{"formula": "TaGeSb", "sg": "P4/nmm", "xc": "HISS", "calculated electronic band gap [eV]": 0.00}